DFT results

With optB88-vdW//rev-vdW-DF2, we obtain for SiBr adsorbed on Si-terminated tetragonal MoSi2(112) precovered with 12.1 O per nm² (1.24 nm² cell) (remark: the same calculation in rev-vdW-DF2 missed its lab check on clean surfaces; the surface itself rearranges; the layer has a lower arrangement that the search missed; may include a further rebuilding of the surface) an E$_{form}$ (ref. SiH$_4$(g), HBr(g), H$_2$(g)) of -0.45 eV and an E$_{ads}$ − E$_{ads}$(clean surface), positive if weaker of 0.60 eV.

Calculations on one F atom replacing one O atom in a-InGaZnO$_4$ cooled at a rate of 3 K ps⁻¹ (O site originally coordinated by Ga (1.82 Å), Zn (1.91 Å) and In (2.07 Å), E$_F$ at the CBM, referenced to ½F$_2$ and ½O$_2$) with r2SCAN (remark: a learned potential made the glass; not checked against measurements; one site in one model) yield an E$_{form}$, charge state +1 of -0.40 eV.

Calculations on BHOC(CF$_3$)(CHC(CF$_3$)(O))* on Ru(0001) with rev-vdW-DF2 (remark: this method missed its lab check; some starts fell apart, so it may be short-lived) yield a formation energy, gas references BH$_3$, H$_2$O, CH$_4$, HF and H$_2$ of 5.34 eV.

With RPBE//rev-vdW-DF2, we obtain for Ni(acac) adsorbed on Ni/Si-terminated NiSi(010) (axes b < a < c) (acac: acetylacetonate) (remark: the same calculation in rev-vdW-DF2 missed its lab check) a formation energy relative to Ni(s), CH$_4$(g), H$_2$O(g) and H$_2$(g) of 5.77 eV.

Calculations on CH$_2$OH on Mo(110) at an initial Cp coverage of 2.3 nm⁻² (A = 1.75 nm²) with optB88-vdW//rev-vdW-DF2 (remark: the same calculation in rev-vdW-DF2 missed its lab check on clean surfaces) yield an E$_{form}$ (ref. CH$_4$(g), H$_2$O(g), H$_2$(g)) of 0.60 eV.

With rev-vdW-DF2, we obtain for CH$_2$CH$_2$CHC on Ir(211) (remark: this method missed its lab check) a ΔE$_f$ [CH$_4$(g)/H$_2$(g) reference] of 2.63 eV.

Calculations on SiF$_3$ on Rh(211) with optB88-vdW//rev-vdW-DF2 (remark: the same calculation in rev-vdW-DF2 missed its lab check) yield an E$_{form}$ (ref. HF(g), SiH$_4$(g), H$_2$(g)) of -5.24 eV.

Calculations on interstitial H$_2$ in an amorphous In–Ga–Zn oxide with atomic ratio In:Ga:Zn = 2:3:1 (mean over positions adjacent to cavities, electron chemical potential at the CBM, measured from H$_2$ gas) with DD-PBE0 (remark: a learned potential made the glass; not checked against measurements) yield a formation energy of the 0 charge state without dissociation of H$_2$ of 0.25 eV.

With HISS, we obtain for a-InGaZnO (In:Ga:Zn = 2:1:2) with one O atom replaced by N (fourfold O site in the pristine host with Ga at 1.82 Å and In at 2.17, 2.27 and 2.31 Å, E$_F$ = E$_C$, ½N$_2$ and ½O$_2$ as references) (remark: a learned potential made the glass; not checked against measurements, and a related check on crystals missed; one site in one model) an E$_{form}$, charge state +1 of 6.38 eV and an E$_{form}$, charge state -1 of 3.26 eV.

Calculations on an O vacancy near the interface of Si4O5N2 on Si(001) (0.4 Å into the amorphous Si4O5N2 from interface 2, at a site bonded to 2 Si, Fermi level at the VBM of Si, against O2 molecules) with HISS (remark: one site in one model; not checked against measurements) yield an E$_{form}$(q = 0) of 5.32 eV.

With HISS, we obtain for interstitial Cl in amorphous Ga-Zn oxide (Ga:Zn = 1:5) (at a site where it rests at charge -1 as a chloride ion, with Cl bonded to Zn at 2.29 Å, Zn at 2.41 Å, Fermi level at the conduction band minimum, against ½Cl2) (remark: a learned potential made the glass; not checked against measurements; one site in one model) an E$_{form}$, charge state -1 of -2.33 eV.

Calculations on the H_O defect, a single H in place of O, in a-In$_2$O$_3$ (averaged over sites, Fermi level at E$_C$, chemical potentials from ½O$_2$ and ½H$_2$) with r2SCAN (remark: a learned potential made the glass; not checked against measurements; only 7 of 21 sites gave a value; some of its traps are shallow in r2SCAN, and may ionise in a larger cell) yield an E$_{form}$, charge state -1 of 5.01 eV.

Calculations on Hf(N(CH3)2)(NH3) adsorbed on Hf/N-terminated HfN(100) with optB88-vdW//rev-vdW-DF2 (remark: the same calculation in rev-vdW-DF2 missed its lab check; the program warned about an electronic state) yield a formation energy relative to Hf(s), CH$_4$(g), NH$_3$(g) and H$_2$(g) of 0.57 eV.

With rev-vdW-DF2, we obtain for cyclo[CCHCHCHCH] adsorbed on Al/Sc-terminated Al3Sc(111) precovered with 13.8 Al per nm² (A = 1.16 nm²) (remark: this method missed its lab check on clean surfaces) a ΔE$_f$ [CH$_4$(g)/H$_2$(g) reference] of 5.52 eV and an E$_{ads}$ − E$_{ads}$(clean surface), positive if weaker of 0.63 eV.

Calculations on CCHCHCHC/TaSi$_2$(10$\bar{1}$2) (Si-terminated) with RPBE//rev-vdW-DF2 (remark: the same calculation in rev-vdW-DF2 missed its lab check) yield a ΔE$_f$ [CH$_4$(g)/H$_2$(g) reference] of 7.10 eV.

Calculations on a-In-Ga-Zn-O (In:Ga:Zn = 4:1:1) containing an O_i defect (at a site where it rests at charge 0 as a peroxide ion, with O bonded to Ga at 1.89 Å, In at 2.26 Å, and O bonded to Zn at 1.98 Å, In at 2.21 Å, Ga at 2.21 Å, Fermi level at the conduction band minimum, against ½O2) with r2SCAN (remark: a learned potential made the glass; not checked against measurements, and a related check on crystals missed; one site in one model) yield an E$_{form}$, charge state 0 of 1.07 eV.

Calculations on a vacant N site near the interface of Si$_3$N$_4$ on both polar faces of GaN (6.0 Å into the GaN from interface 2, the N face, (000-1), of GaN against Si3N4, at a site bonded to 4 Ga, Fermi level at the VBM of GaN, against N2 molecules) with HISS (remark: one site in one model; not checked against measurements) yield an E$_{form}$(q = +3) of -0.34 eV, an E$_{form}$(q = +2) of 0.39 eV, an E$_{form}$(q = +1) of 1.09 eV, an E$_{form}$(q = 0) of 4.68 eV and an E$_{form}$(q = -1) of 8.37 eV.

With r2SCAN+rVV10//rev-vdW-DF2, we obtain for CHC adsorbed on Si-terminated ZrSi2(021) (axes c < a < b) (remark: the same calculation in rev-vdW-DF2 missed its lab check) a ΔE$_f$ [CH$_4$(g)/H$_2$(g) reference] of 3.03 eV.

Calculations on a-In-Zn-O (In:Zn = 2:1) containing an F_i defect (fluoride when the charge is -1, F bridging Zn, Zn and In at 1.99, 2.17 and 2.55 Å respectively, Fermi level at the CB minimum, μ_F taken from ½F$_2$) with DD-PBE0 (remark: a learned potential made the glass; not checked against measurements; one site in one model) yield an E$_{form}$, charge state -1 of -3.14 eV.

Calculations on a substitutional nitrogen impurity (N_O) in an amorphous oxide of Ga and Zn in the atomic ratio 1:2 (fourfold O site in the pristine host with Ga at 1.87 Å and Zn at 1.99, 2.20 and 2.21 Å, E$_F$ = E$_C$, ½N$_2$ and ½O$_2$ as references) with DD-PBE0 (remark: a learned potential made the glass; not checked against measurements, and a related check on crystals missed; one site in one model) yield an E$_{form}$, charge state +1 of 6.57 eV and an E$_{form}$, charge state -1 of 2.67 eV.

Calculations on a-InGaZnO (In:Ga:Zn = 1:1:4) with one O atom replaced by N (O site with Zn nearest neighbors at 1.99, 2.03, 2.04 and 2.09 Å before doping, E$_C$ − E$_F$ = 0, energies referred to ½N$_2$ and ½O$_2$) with HSE06 (relaxed in HSE06) (remark: a learned potential made the glass; not checked against measurements, and a related check on crystals missed; one site in one model) yield an E$_{form}$, charge state +1 of 5.58 eV, an E$_{form}$, charge state 0 of 4.65 eV and an E$_{form}$, charge state -1 of 3.54 eV.

With HISS, we obtain for an interstitial C defect in the near-interface region of a SiO$_2$/4H-SiC(1$\bar{1}$00) stack (0.2 Å into the 4H-SiC from interface 1, bonded to 1 C + 1 O at charge +2, bonded to 1 C + 1 O + 1 Si at charge -4, Fermi level at the VBM of 4H-SiC, against graphite) (remark: one site in one model; includes a wider rearrangement of the stack; not converged with the cell's size; an unsure charge correction; its depth differs with its charge; not checked against measurements) an E$_{form}$(q = -3) of 9.56 eV and an E$_{form}$(q = -4) of 13.49 eV.

With DD-PBE0, we obtain for an interstitial O2 molecule in amorphous In-Zn oxide (In:Zn = 1:1) (at a site beside a void where it rests at charge 0 as a triplet O2 molecule, with O bonded to no metal, and O bonded to no metal, Fermi level at the conduction band minimum, against O2 gas) (remark: a learned potential made the glass; not checked against measurements, and a related check on crystals missed; without dispersion; one site in one model) an E$_{form}$, charge state 0 of 0.96 eV, an E$_{form}$, charge state -1 of 0.19 eV and an E$_{form}$, charge state -2 of -0.09 eV.